Simulation summary

[r2SCAN meta-GGA] tetragonal GaHfSc₂C (space group P4/mmm): ρλ along the c-axis = 17.13 10⁻¹⁶ Ω m²